Simulation summary

Formula & Symmetry & Case & Functional & Remark & Result \\
\hline
single Br-for-Si substitution 0.6 Å under the mixed Co–Si termination of CoSi(100) & - & optimized geometry has Br off its nominal site & rev-vdW-DF2 & this method missed its lab check on pure metals & E$_{seg}$ (vs. equivalent site 4.4 Å deep, negative when this site is preferred) -4.19 eV \\
W(110) with 0.9 Cl per nm² on its terrace & - & etch step *WO2 + *Cl → WO2Cl(g) (the W is an adatom, and takes Cl from the terrace), 1.13 nm² cell & r2SCAN+rVV10 & the open-shell product is less sure & zero-point vibrational energy correction to the reaction energy, final state the separated products -0.04 eV \\
H at an interstitial site in a-Ga$_2$O$_3$ & - & simulation cell of 180 atoms, sample ID 4, Fermi level at the conduction band bottom, energies vs. ½H$_2$ & DFT-HSE06 & a learned potential made the glass; the activation energy is too high, to judge by measurements & formation energy of the most stable site plus percolation barrier for migration, charge +1 1.24 eV \\
rocksalt MgO & - & vacant O site, charge +1, spin 1/2, about Oh symmetry, nucleus: Mg with 6 O at 2.09 to 2.14 Å, 2.91 Å from the atom with the most spin, mean of 24 alike & DD-PBE0 on HSE06 geometries & - & ²⁵Mg quadrupolar coupling constant C$_Q$ 1.07 MHz; ∫(ρ↑ − ρ↓) dV over the atom's Voronoi cell 0.001 electrons \\
oxygen vacancy (V_O) in amorphous indium gallium zinc oxide with In:Ga:Zn = 3:1:2 & - & - & DFT-r2SCAN & a learned potential made the glass; not checked against measurements & std. dev. over sites of the lowest single-hop barrier for the vacancy to move, charge +2 0.24 eV \\
Si2N2O & Cmc21 & B on Si's site next to a vacancy of O, charge 0, spin 1/2, about C1 symmetry, nucleus: Si with 3 N at 1.73 to 1.74 Å, with the most spin & DFT-HSE06 & - & ∫(ρ↑ − ρ↓) dV over the atom's Voronoi cell 0.653 electrons; site-projected net spin of s character (PAW sphere) 0.095 electrons; N$_p$↑ − N$_p$↓ in the atom's PAW sphere 0.163 electrons; integrated d spin density inside the atomic PAW sphere 0.015 electrons \\
Si$_2$CN$_4$ & Aea2, #41 & N-site F, at the 8b Wyckoff position with 1 C nearest neighbours, average distance 1.21 Å & DFT-HSE06 & a further charge may be stable & sole stable charge state 0.00 e \\
overlayer of CHC on Si-terminated NbSi$_2$(10$\bar{1}$2) & - & slab cell with a surface area of 1.53 nm² & rev-vdW-DF2 & not checked against measurements; the surface itself rearranges; lies above a mixture of thinner and denser layers in rev-vdW-DF2 & mean energy of formation per adsorbate from CH$_4$(g) and H$_2$(g) at 9.8 per nm² 3.20 eV \\
the reaction Al(Cp)* → Al* + (Cp)* on Al-terminated θ-CuAl2(001) & - & - & RPBE//rev-vdW-DF2 & this method puts whole depositions too far uphill & ΔE$_{rxn}$ (species adsorbed separately) -0.07 eV \\
bare Ir(111) & - & C atom (bonded to 3 H and C) of intact adsorbed (1,3-cyclohexadiene)(methylcyclopentadienyl)iridium, coverage 0.98 per nm² & PBEsol ΔSCF on r2SCAN+rVV10 geometries & not checked against measurements; partly dissociated, with a bond stretched by over 18% & core-level C 1s binding-energy shift (relative to C bonded to 3 H and C in gaseous Ir(MeCp)(chd), after adding the adsorbate-free surface's work function) -0.39 eV \\
elementary step CO$_2$* + * → CO* + O* on Al$_3$Ta(110) with Al termination & - & - & optB88-vdW//rev-vdW-DF2 & the same calculation in rev-vdW-DF2 missed its lab check; the saddle has no imaginary mode on a rigid slab & energy barrier for the surface reaction from the adsorbed initial state 0.15 eV; E$_a$,app (from the gas-phase reactant) -0.88 eV \\
aqueous cleavage of the Zn-O bond of Zn(OH)(H2O)2-OIn(OH)2(H2O) (a cluster model of an oxide of In, Ga, Zn or Sn, such as IGZO or ITO) by water & - & microsolvated by 3 additional waters, hydrolysis in pure water & ωB97M-V/C-PCM//B3LYP-D4 & this method missed its lab check; the metal has fewer neighbors than in many solids, so may react far more easily than its film; the metal may hold too few waters; ωB97M-V's barriers on metals are below measured ones; forms with a further bridge, which can be much lower, were left out & Gibbs free energy of activation ΔG‡ at 25 °C for the greatest climb from the reactants or any previously reached minimum 45.4 kJ/mol; per-bond log10 TST rate (rate in s⁻¹) in water alone at T = 25 °C 4.8 \\
krypton–ruthenium neutral-atom pair in isolation & - & most stable electronic state found within the spin-unrestricted approach & scalar-relativistic r2SCAN & - & number of spin-up minus spin-down electrons with the atoms 2.6 Å apart 4; number of spin-up minus spin-down electrons with the atoms 2.8 Å apart 4; number of spin-up minus spin-down electrons with the atoms 3 Å apart 4; number of spin-up minus spin-down electrons with the atoms 3.25 Å apart 4 \\
amorphous Ga-Zn oxide (Ga:Zn = 1:1) & - & O atom (bonded to 1 Ga and 3 Zn; 2.76 Å from the defect) at interstitial H (charge -1; as a hydroxyl; nearest metals Zn at 2.5 Å, Ga at 2.6 Å, Zn at 2.6 Å, Zn at 2.6 Å and Zn at 2.6 Å) & LAK on r2SCAN geometries & such values missed their lab check; a learned potential made the glass; it may ionize in a larger cell; metals trap two of the electrons, and in HSE06 such forms are almost never as stable as charge +1; includes a lasting rearrangement of the glass & ¹⁷O quadrupolar coupling constant C_Q -2.24 MHz \\
pristine NiAl (110) facet & - & intact adsorbed CF3, areal coverage of 1.08 per square nanometer & r2SCAN on r2SCAN+rVV10 geometries & at best metastable, as a reacted form is lower & work function with the adsorbate present 5.56 eV \\
aqueous-phase [Ru(CN)(H$_2$O)$_5$]2+ & - & octahedral, doublet, ligand bound by 1 C; ligand, in any protonation state: cyanide & ωB97M-V/SMD//B3LYP-D4 with no outer waters & - & IAO charge on Ru 1.31 e; intrinsic atomic orbital (IAO) charge of the CN ligand -0.54 e; ⟨q$_{IAO}$⟩ of the H₂O ligands 0.25 e; net atomic charge of the most positive H from IAO population analysis 0.460 e; Ru spin population 0.93 \\
a proton bound to O at the 180° domain wall on (10-10) in wurtzite ZnO & - & the zigzag inversion boundary IDB*, charge +1, one defect per 101 Å² of wall & HSE06 on r2SCAN+rVV10 geometries & not checked against measurements; the defect partly reverses its neighbours; uncorrected for its images' field, which can attract the wall & energy of attraction between the defect and the domain wall (negative if they repel) 0.332 eV; defect energy offset between the two domains, magnitude 0.000 eV \\
gaseous VF & - & name: vanadium monofluoride & ωB97M-V//ωB97X-D3(BJ) & - & cation energy change on optimisation from the neutral molecule's geometry -0.06 eV; energy of the optimised anion relative to the vertically formed anion -0.02 eV \\
β-Si$_3$N$_4$ & - & N-site P, on N bonded to 3 Si at 1.74 Å on average, magnetization 0 μB per cell at charge 0 and 1 μB per cell at charge -1 & HISS & one charge is never the lowest (negative U); such values missed their lab check & structural relaxation energy of the q = 0 state from the atomic positions of the q = -1 state 2.03 eV; Huang–Rhys factor on the q = 0 potential energy surface, starting from the q = -1 structure 36; effective phonon energy ħΩ in charge state 0, along the 0/-1 configuration coordinate 53 meV; structural relaxation energy of the q = -1 state from the atomic positions of the q = 0 state 1.00 eV; Huang–Rhys factor on the q = -1 potential energy surface, starting from the q = 0 structure 16; effective phonon energy ħΩ in charge state -1, along the 0/-1 configuration coordinate 54 meV \\
loss of one H atom from adsorbed SiHI$_2$ to the surface, forming SiI$_2$* and H*, on Si-terminated MoSi$_2$(112) in the tetragonal phase & - & - & r2SCAN+rVV10//rev-vdW-DF2 & the same calculation in rev-vdW-DF2 missed its lab check & energy barrier for the surface reaction from the adsorbed initial state 0.62 eV \\
a-Al$_2$O$_3$ (7.2 OH/nm²) & - & inhibitor layer of phenol (bound by phenol + OH* → C6H5O* + H2O), in-plane cell area 1.11 nm² & r2SCAN+rVV10 & this method missed its lab check on layers' densities and losses; one patch of a glass that a learned potential made; the slab has a lower form & saturated surface coverage, with filling stopped when sites run out or the energy gain per further molecule is more than 0.7 eV below that of the first 3.6 molecules per nm² \\
gaseous Zr(NEtMe)3⁻ & - & singlet, anion of: tris(ethylmethylamido)zirconium & ωB97X-D3(BJ) & more diffuse functions might bind the anion more & energy of zero-point vibrations 8.936 eV \\
bare, unpassivated NiSi(010) (space group No. 62, Pnma setting, b shortest) & - & surface Ni atom (bonded to H and 4 Si, and to Ge of the adsorbate; 0.1 Å above the adsorbate-free surface's top heavy atom) beside reacted GeH4 (split into GeH3 (on Ni and Si) and H (on Si)), areal coverage of 0.89 per square nanometer & PBEsol ΔSCF on r2SCAN+rVV10 geometries & its lab check passed, but had no case like this; the thin slab distorts; the surface is metastable, as it has a lower form; other products may be lower & XPS chemical shift of Ni 2p3/2 from the substrate component -0.50 eV \\
gaseous GaMe2(NiPr2) & - & name: (diisopropylamido)dimethylgallium & ωB97M-V without VV10//ωB97X-D3(BJ) & not checked against measurements & average static electronic dipole polarizability 20.4 Å3 \\
single layer of SnS-type SnSe & - & armchair lattice constant changed by +2%, zigzag unchanged, internal coordinates relaxed from a polar input structure & HSE06 on r2SCAN+rVV10 geometries & not checked against measurements & in-plane 2D electric polarization 330 pC/m; mean effective charge of a metal cation over its polar off-centre shift 4.7 e \\
cyclo[CH(SiH3)CHCHCHCH] adsorbed on Si-terminated NiSi2(111) & - & - & rev-vdW-DF2 & - & ΔE$_{ZPE}$ upon adsorption 0.02 eV; Bader net charge Q$_{ads}$ -0.95 e; adsorbate-induced work function change, one adsorbate per 1.15 nm² -0.32 eV; top harmonic vibrational frequency of the adsorbed species 3101 cm-1 \\
[B(HPO$_4$)(OH)$_2$]⁻ dissolved in water & - & trigonal planar, singlet, ligand bound by 1 phosphoryl O, protonated at phosphoryl O; ligand, in any protonation state: phosphate & B3LYP-D4/C-PCM with 12 explicit outer waters & - & d$_{av}$(B–O_phosphoryl) 1.392 Å; average B–OH bond length 1.361 Å; number of solute–H···OH₂ hydrogen bonds to the outer waters 2; count of accepted hydrogen bonds from outer-sphere water 7 \\
polar orthorhombic (Pca21) HfO2 with uncompensated vacancies on 3.12% of the O sites & - & (111) film at 0% biaxial strain, Hf32O62 cell & DFT-PBEsol & not checked against measurements & mean strain-clamped static permittivity, electronic plus ionic 22.5; static relative permittivity ε$_r$ along the film normal at constant strain 22.5; average high-frequency dielectric constant ε$_∞$ 5.54; ε$_{aa}$(0) at fixed strain, a being the long axis 20.3; clamped static relative permittivity along b 24.9; polar-axis (c) static dielectric constant, strain-clamped 22.3 \\
Pt$_3$Zr$_5$ & P6$_3$/mcm, #193 & cell and coordinates from the r²SCAN meta-GGA & LAK + Boltzmann transport with a constant mean free path & the same calculation in r2SCAN missed its lab check; may not be converged; so anisotropic that a polycrystal's value can lie far from the mean & 295 K Hall concentration (unsigned, from the mean Hall coefficient) 1.77 ×10²² cm⁻³; Hall mobility per nm of mean free path at 295 K 1.70 cm² V⁻¹ s⁻¹ \\
ZnGaInO$_4$ & P2/m, #10 & complex of Ga-site Si and interstitial O, ordered cations, ground-state configuration in each charge state & DFT-HSE06 & not checked against measurements & CTL (+1/-1) referenced to the valence band edge, cell volume changed hydrostatically by -1.5% 2.122 eV; CTL (+1/-1) referenced to the valence band edge, cell volume changed hydrostatically by +1.5% 2.179 eV; CTL (+1/-1) referenced to the valence band edge, -2% in-plane biaxial strain on (001) 2.433 eV; CTL (+1/-1) referenced to the valence band edge, +2% in-plane biaxial strain on (001) 1.891 eV; defect level E(+1/-1) − E$_v$, uniaxially stressed along [100] to -1% strain 2.163 eV; defect level E(+1/-1) − E$_v$, uniaxially stressed along [100] to +1% strain 2.144 eV \\
Mo(110), with half a layer of O in threefold hollows (2×1) & - & O atom (bonded to C, and to 2 Mo of the surface) of intact adsorbed CF3COOH, coverage 0.89 per nm² & r2SCAN on r2SCAN+rVV10 geometries & at best metastable, as a reacted form is lower & Bader charge on O in the ground state -1.25 e; Bader charge on O in the core-hole state, including the charge of the hole -0.78 e; ΔN$_{Bader}$ of the adsorbate (core-hole state minus ground state, overestimates charge transfer) 0.68 \\
hexagonal La$_2$O$_3$ & - & Co$_{i}$ diffusion, path: the lowest for long-range travel within one plane, charge 0 & DFT-r2SCAN & a rival form or path lies close; not checked against measurements & migration volume ΔV$_m$ = ∂E$_m$/∂P -3.6 Å3 \\